Calculated properties

According to r2SCAN, MnCu₄Sn (F4̄3m) has a mass density of 8.56 g cm⁻³, an E_compound − E_competing phases of 5 meV per atom, a cohesive energy of 3.72 eV/atom and a density of states at the Fermi level of 0.15 per eV per atom. At the r2SCAN level, LaAuAl₃ (I4mm) shows a mass density of 6.64 g cm⁻³, an E_compound − E_competing phases of -49 meV per atom, a cohesive energy of 4.35 eV/atom and a density of states at the Fermi level of 0.24 per eV per atom. At the r2SCAN level, Ba₃SiO₄ (I4/mcm) shows a mass density of 5.51 g cm⁻³, an E_compound − E_competing phases of 130 meV per atom, a cohesive energy of 5.52 eV/atom and a density of states at the Fermi level of 0.11 per eV per atom. At the r²SCAN+rVV10 level, BaYAgS3 (Cmcm) shows a mass density of 4.96 g cm⁻³, an E_compound − E_competing phases of -8 meV per atom and a cohesive energy of 5.09 eV/atom. According to r2SCAN, strontium gallium tantalate (Sr₂GaTaO₆) (I4/m) has a mass density of 7.05 g cm⁻³, an E_compound − E_competing phases of -36 meV per atom and a cohesive energy of 6.17 eV/atom. At the r2SCAN level, Sr₂VO₄I (Pbcm) shows a mass density of 4.70 g cm⁻³, an E_compound − E_competing phases of -35 meV per atom and a cohesive energy of 5.56 eV/atom. At the r2SCAN level, BaPtGe (P-6m2) shows a mass density of 8.44 g cm⁻³, a cohesive energy of 4.72 eV/atom and a density of states at the Fermi level of 0.891 per eV per atom. At the r²SCAN+rVV10 level, CdZn₂Sn₃N₆ (Pna2₁) shows a mass density of 6.74 g cm⁻³, an E_compound − E_competing phases of 36 meV per atom and a cohesive energy of 3.73 eV/atom. According to r2SCAN, La₂Ni₂S (R3̄m) has a mass density of 6.41 g cm⁻³, an E_compound − E_competing phases of 27 meV per atom, a cohesive energy of 5.14 eV/atom and a density of states at the Fermi level of 0.72 per eV per atom. According to r2SCAN, iron germanide (FeGe) (Immm) has a mass density of 7.37 g cm⁻³, a cohesive energy of 4.27 eV/atom and a density of states at the Fermi level of 0.428 per eV per atom. According to r2SCAN, KHg4In2 (I4/mmm) has a mass density of 9.26 g cm⁻³, an E_compound − E_competing phases of 46 meV per atom, a cohesive energy of 1.21 eV/atom and a density of states at the Fermi level of 0.34 per eV per atom. At the r2SCAN level, Sr₂Hf₃N₅ (P2₁/m) shows a mass density of 9.41 g cm⁻³, an E_compound − E_competing phases of 41 meV per atom, a cohesive energy of 6.30 eV/atom and a density of states at the Fermi level of 0.16 per eV per atom.